Calculated properties

| Compound | Case | Theory | Remark | Result |
|---|---|---|---|---|
| gas-phase reaction WCl5 + SiH(OSiH3)3 → W(Si(OSiH3)3)Cl4 + HCl | second reactant: a molecular model of a hydride; surface modeled: silica | ωB97X-D3(BJ) | - | reacting W-Cl bond length in reactant 1 2.30 Å; Mayer bond order of the reacting W-Cl bond in the first reactant 1.10; Hirshfeld partial charge on the W atom of the first reactant 0.51 e; H–Si interatomic distance for the bond undergoing reaction in the second reactant 1.47 Å; MBO(H–Si) for the reacting bond in the second reactant 0.97 |
| fcc Ir(111)/S (3.5 atoms/nm²)/fcc Ir(111) interface | bottom-up stacking order, aligned close-packed rows, the two electrodes twinned with respect to each other | PBEsol with spin–orbit coupling + Landauer transport | the same calculation in r2SCAN missed its lab check on sharp joins of pure metals; an idealized interface | RA product 0.535 fΩ m²; 1 − T̄ (T̄ = mean electron transmission probability) 49.2 %; Landauer conductance per unit area 0.9196 ×10¹⁵ S/m² |
| [Ti(SO₄)₂(H₂O)₄]⁰(aq) | pentagonal bipyramidal, singlet, ligand bound by 3 sulfuryl O; ligand, in any protonation state: sulfate | ωB97M-V/SMD//B3LYP-D4 with no outer waters | - | Ti partial atomic charge (IAO) 1.52 e; average IAO charge per SO₄ ligand -1.20 e; average net charge per water ligand from IAO population analysis 0.22 e; IAO partial charge of the most positively charged hydrogen atom 0.454 e |
| substitutional Zn on the Si site at the (112)[1-10] symmetric tilt grain boundary of C11b MoSi₂ | solute coverage 4.89 atoms/nm² | r2SCAN + Landauer transport | this method missed its lab check on pure metals' clean boundaries; may not be converged; sensitive to the cell, as the crystal has few channels | segregation-induced change in GB specific resistance 5.9 fΩ m²; RA product 20.8 fΩ m²; 1 − T̄ (T̄ = mean electron transmission probability) 73.0 %; Landauer conductance per unit area 0.03514 ×10¹⁵ S/m² |